When ordered Zr0.5Ti0.5N (No. 166) is calculated with r2SCAN, the resistivity rise at 300 K is 0.42 % per K, the resistivity at 77 K is 1.8 μΩ cm, the resistivity of 8nm wire along best of three axes at 300 K is 28 μΩ cm, the current weighted mean free path at 300 K is 3.7 nm, the Drude lifetime at 300 K is 4.4 fs and the electronic thermal conductivity by Wiedemann Franz at 300 K is 37 W/(m K).

When Tl2CuAsO4 (P21) is calculated with r2SCAN, the electronic permittivity is 4.77, the ionic permittivity is 10.1, the refractive index is 2.18, the birefringence is 0.067, the reflectance below the gap is 0.138 and the electronic polarisability is 18.8 Å³ per formula unit.

We ran r2SCAN + spin-orbit coupling on holes in LiB13C2 (No. 74) and found that its Seebeck coefficient at 600 K (doping 1e+18 per cm³) is 624 μV/K, its Seebeck coefficient at 600 K (doping 1e+19 per cm³) is 427 μV/K, its Seebeck coefficient at 600 K (doping 1e+20 per cm³) is 236 μV/K and its Seebeck coefficient at 600 K (doping 1e+21 per cm³) is 120 μV/K.

When gamma-orthorhombic boron is calculated with r2SCAN, the highest polar longitudinal frequency is 1103 cm-1.